Simulation summary

CaKRb2Br5 in Immm
functional: r2SCAN+rVV10
formation energy: -2.04 eV/atom

Sn3AlPt4Ca2 in P-4m2
functional: r²SCAN
formation energy: -0.85 eV/atom

TiIn3Y3S8 in R-3m
functional: r2SCAN+rVV10
formation energy: -1.58 eV/atom

Zn11RhSr in C2/m
functional: r²SCAN
formation energy: -0.22 eV/atom